First-principles data

At the HSE06, of the electrons alone, at long wavelengths level, Li2CuAlSb2 in P-4m2 shows a double refraction of 0.084 and a refractive index of 3.700.
According to r2SCAN, of the electrons alone, YCuOS in No. 129 has a double refraction of 0.207 and a refractive index of 2.544.
At the HSE06, of the electrons alone, at long wavelengths level, Ca2BN2(N3) in C2/m shows a double refraction of 0.419 and a refractive index of 1.758.
At the r2SCAN, of the electrons alone, at long wavelengths level, sodium yttrium chloride (Na3YCl6) in No. 148 shows a double refraction of 0.035 and a refractive index of 1.600.
At the r2SCAN, of the electrons alone, at long wavelengths level, LiCd2Br2Cl3 in P3m1 shows a double refraction of 0.151 and a refractive index of 1.805.
At the r2SCAN, of the electrons alone level, KAg2SbS4 in I-42m shows a double refraction of 0.257 and a refractive index of 2.465.
According to r2SCAN, of the electrons alone, at long wavelengths, ordered W0.5Mo0.5O3 in No. 1 has a double refraction of 0.360 and a refractive index of 2.347.
At the r2SCAN, of the electrons alone, at long wavelengths level, anti-Ruddlesden-Popper Ca4Sb2O in I4/mmm shows a double refraction of 0.104 and a refractive index of 2.777.
At the HSE06, of the electrons alone, at long wavelengths level, CaZn2As2 (calcium zinc arsenide) in No. 164 shows a double refraction of 0.096 and a refractive index of 3.200.
According to r2SCAN, of the electrons alone, at long wavelengths, MgCdSi2As4 in I-4 has a double refraction of 0.008 and a refractive index of 3.146.
At the HSE06, of the electrons alone, at long wavelengths level, Li2ZrTeO6 in No. 146 shows a double refraction of 0.036 and a refractive index of 1.940.
At the r2SCAN, of the electrons alone, at long wavelengths level, PbSc2Se4 (lead scandium selenide) in No. 62 shows a double refraction of 0.052 and a refractive index of 3.169.